First-principles data

Within GGA-PBEsol, zinc-blende ZnS (+1% uniaxial strain along [110]) is found to have a harmonic mean of the directional hole effective masses of 0.354 m_0, a Hill-averaged shear modulus G_H of 34.53 GPa, an aggregate Young's modulus Y (VRH) of 90.33 GPa, a strain energy E_s of 0.363 meV per atom and a ν (Hill average) of 0.308. In the lab, unstrained ZnS (sphalerite, F-43m) shows a shear modulus of 31.5 GPa (298 K, isotropic average) and a Poisson's ratio of 0.31. In the lab, unstrained ZnS (zinc blende, F-43m) shows a Young's modulus of 74.5 GPa. In the lab, unstrained ZnS (zincblende, F-43m) shows a hole mass of 0.59 m_e (300 K).

BeZnSe2 [R3m] (+1.5% biaxial strain in the (0001) plane, other dimensions held) was studied in r²SCAN, where its harmonic mean of the directional hole effective masses equals 0.366 m_0, its strain energy E_s equals 4.390 meV per atom and its direction-averaged in-plane stress σ_ip (positive for tension) equals 2.423 GPa.

InAlPAs [Pmm2] (-1.5% biaxial strain in the (001) plane, other dimensions held) was studied in RPBE, where its harmonic mean of the directional hole effective masses equals 0.185 m_0, its strain energy E_s equals 5.061 meV per atom and its direction-averaged in-plane stress σ_ip (positive for tension) equals -2.176 GPa.

Within GGA-PBEsol, GaAl₂N₃ [I4/mmm] (-2.25% biaxial strain in the (100) plane) (remark: doubtful) is found to have a harmonic mean of the directional hole effective masses of 0.601 m_0.